DFT results

When cadmium-doped GaSb (F-43m) with a dopant concentration of 5.5×10²⁰ atoms/cm³ (3.12% of the gallium replaced) (periodic array of neutral dopants, at the undoped r2SCAN+rVV10 lattice, no spin-orbit coupling) is calculated with LAK on r²SCAN geometries (remark: not checked against measurements), the calculated undoped host band gap is 0.762 eV.
When Cl-doped 2H-WSe2 (P63/mmc) with 1% of Se sites substituted (3.2×10²⁰ cm⁻³) (bulk layered crystal, periodic array of neutral dopants, at the undoped r2SCAN+rVV10 lattice, no spin-orbit coupling) is calculated with LAK on r²SCAN+rVV10 geometries (remark: not checked against measurements), the calculated undoped host band gap is 1.201 eV.
We ran HSE06 on r²SCAN geometries on the Fd-3m silicon host with vanadium impurities at 3.12% occupancy of the Si site (1.5×10²¹ cm⁻³) (periodic array of neutral dopants, at the undoped r2SCAN lattice, no spin-orbit coupling) (remark: not checked against measurements) and found that its calculated undoped host band gap is 1.142 eV.
We ran HSE06 on r²SCAN geometries on heavily doped Si (Fd-3m) with V substituting for 1.56% of the host atoms (7.7×10²⁰ cm⁻³) (periodic array of neutral dopants, at the undoped r2SCAN lattice, no spin-orbit coupling) (remark: not checked against measurements) and found that its calculated undoped host band gap is 1.142 eV.
When AlN (P63mc) with Ge on 1.39% of the Al sites (6.7×10²⁰ cm⁻³) (periodic array of neutral dopants, at the undoped r2SCAN lattice, no spin-orbit coupling) is calculated with DFT (r2SCAN) (remark: not checked against measurements), the calculated undoped host band gap is 4.882 eV and the energy separation of filled and empty bands in the doped crystal at the calculated k-points is 0.551 eV.
We ran DFT (r2SCAN) on GaAlAs2 (P-4m2) doped with tellurium to 3.4×10²⁰ cm⁻³ (1.56% of the arsenic sites) (ordered alloy, periodic array of neutral dopants, at the undoped r2SCAN lattice, no spin-orbit coupling) (remark: not checked against measurements) and found that its calculated undoped host band gap is 1.448 eV.
When monoclinic Ga2O3 (β phase, C2/m) with a substitutional Ti density of 6.3×10²⁰/cm³ (1.67% of the Ga lattice sites) (periodic array of neutral dopants, site beside 6 O, at the undoped r2SCAN lattice, no spin-orbit coupling) is calculated with DFT (r2SCAN) (remark: not checked against measurements), the calculated undoped host band gap is 2.964 eV.